Computed values

1. bct5 silicon (space group I4/mmm), NSP calculation: r2SCAN calculated density 2.67 g/cm³, atomization energy per atom 4.30 eV/atom, Fermi-level density of states 0.297 per eV per atom [measured: Si (diamond, Fd-3m): cohesive energy 4.55 eV per atom; Si (phase not stated): density 2.33 g/cm³ (p+ diffused layer)]
2. Fe2Au5As3 (space group Pmn21): r2SCAN+rVV10 calculated density 13.56 g/cm³, energy above the convex hull of competing phases 53 meV/atom, atomization energy per atom 3.83 eV/atom, Fermi-level density of states 0.25 per eV per atom
3. TiCrMnC (space group P4/mmm): PBEsol calculated density 6.44 g/cm³, energy above the convex hull of competing phases 67 meV/atom, Fermi-level density of states 0.42 per eV per atom
4. Ti₄FeC₃ (space group Pmma), NSP calculation: r2SCAN calculated density 5.19 g/cm³, atomization energy per atom 6.42 eV/atom, Fermi-level density of states 0.32 per eV per atom
5. BaZr₄Si₂ (space group Cmcm): r2SCAN calculated density 5.21 g/cm³, energy above the convex hull of competing phases 70 meV/atom, atomization energy per atom 5.51 eV/atom, Fermi-level density of states 0.48 per eV per atom
6. IrZn₂Sb (space group Cmc2₁): r2SCAN+rVV10 calculated density 10.90 g/cm³, energy above the convex hull of competing phases 70 meV/atom, atomization energy per atom 3.68 eV/atom, Fermi-level density of states 0.32 per eV per atom
7. HfPtCu (space group Pnma): r2SCAN calculated density 15.00 g/cm³, energy above the convex hull of competing phases 19 meV/atom, atomization energy per atom 6.12 eV/atom, Fermi-level density of states 0.32 per eV per atom
8. CoAgSnGe₂ (space group P1): r2SCAN calculated density 7.09 g/cm³, energy above the convex hull of competing phases 91 meV/atom, atomization energy per atom 3.67 eV/atom, Fermi-level density of states 0.16 per eV per atom
9. Al2O2(CO3) (space group P21): r2SCAN+rVV10 calculated density 2.71 g/cm³, energy above the convex hull of competing phases 101 meV/atom, atomization energy per atom 6.20 eV/atom
10. Cu₂Mo₂O₅ (space group Pmm2): r2SCAN calculated density 5.75 g/cm³, energy above the convex hull of competing phases 79 meV/atom, atomization energy per atom 5.26 eV/atom, Fermi-level density of states 0.21 per eV per atom
11. Zn₁₁P₆S₂ (space group I4̄3m): r2SCAN+rVV10 calculated density 4.66 g/cm³, energy above the convex hull of competing phases 45 meV/atom, atomization energy per atom 2.78 eV/atom
12. ZnGeSiO5 (space group C2/c): r2SCAN calculated density 4.81 g/cm³, energy above the convex hull of competing phases 74 meV/atom, atomization energy per atom 5.19 eV/atom